Q: What does HSE give for a Zn–Bi defect pair (ZnSi–BiSi) in Si (charge 0, spin 1/2, about Cs symmetry, nucleus: Si with 3 Si at 2.33 to 2.34 Å and 1 Zn at 2.44 Å, with the most spin) (remark: probably depends on the cell's size)?
A: The net spin on the atom (in its Voronoi cell) is 0.243 electrons, the net s spin on the atom (in its PAW sphere) is 0.010 electrons, the net p spin on the atom (in its PAW sphere) is 0.102 electrons and the net d spin on the atom (in its PAW sphere) is 0.002 electrons.

Q: What does r²SCAN on HSE06 geometries give for a Ti–Ba defect pair (TiHf–BaHf) in monoclinic HfO2 [P21/c] (charge -1, spin 1/2, about C1 symmetry, nucleus: Hf with 7 O at 1.98 to 2.31 Å, 2.23 Å from the atom with the most spin) (remark: this charge is never the stable one)?
A: The net spin on the atom (in its Voronoi cell) is -0.012 electrons.

Q: What does r²SCAN on HSE06 geometries give for a F–B defect pair (F_i–B_Si) in 4H-SiC (4H polytype, charge -1, spin 1/2, on the quasi-cubic site of Si, about C1 symmetry, nucleus: C with 4 Si at 1.83 to 1.90 Å, 2.57 Å from the atom with the most spin) (remark: this charge is never the stable one)?
A: The net spin on the atom (in its Voronoi cell) is 0.035 electrons.